Computed values

compound & symmetry & system & functional & remark & result \\
\hline
SnCdAg2SeS3 & Cm & missing Cd atom (v(Cd)) & r2SCAN+rVV10 with HSE06 band edges & further charges may be stable & (0/2-) CTL above the VBM 0.48 eV; (0/2-) CTL below the CBM 0.64 eV \\
(1-11)-oriented V15TiO24 surface & P1 & 8 O termination above 8 V & DFT (r2SCAN) & - & workfunction 3.80 eV \\
(110)-oriented InNi4Tm surface & F-43m & 2 Ni termination above TmNi2In & DFT (r2SCAN) & - & workfunction 4.12 eV \\
Ga3Cu3SiSe8 & P-4 & substitutional N impurity at the Se site (N(Se)), 4h site at (0.25, 0.25, 0.39), under the most favorable growth conditions for the defect & r2SCAN with HSE06 band edges & further charges may be stable & defect formation energy of the 0 charge state for EF at the valence band edge 2.77 eV; defect formation energy of the -1 charge state for EF at the valence band edge 3.15 eV \\
(0001)-oriented Gd4Ba3O9 surface & R32 & Gd termination above 3 O & DFT (r2SCAN) & - & lowest empty surface level below the bottom of the conduction band 2.20 eV; directionally averaged tensile surface stress -1.7 N/m \\
hexagonal La2O3 & - & Al–vacancy complex (Al(La)–v(O)) & hybrid DFT (HSE06) & - & E_bind (Fermi level at the host's own trapped hole's level, energy released on pairing) 0.03 eV; E_bind (Fermi energy at mid-gap, energy released on pairing) 0.46 eV; E_bind (Fermi energy at the conduction band edge, energy released on pairing) 0.02 eV; E_bind (neutral pair from neutral constituents, energy released on pairing) 0.07 eV \\
(100)-oriented Bi2La4S9 surface & Pnma & a half layer of S termination above S, La, BiS, Bi, S, S, S, S, La, La, La, S, S, S, S, La, La, La, S, S, S, S, Bi, BiS, La, S, 2 S and S & r2SCAN+rVV10 & - & surface formation energy 0.66 J m-2 \\
bixbyite In2O3 & - & vacancy-assisted diffusion of substitutional F on O sites, q = +3 & RPA+ on r2SCAN's orbitals & The guest and the vacancy have formal charges of one sign, so they may repel, and be kept together only by the definition; this method missed its lab check & barrier to long-range migration in 3D 1.07 eV \\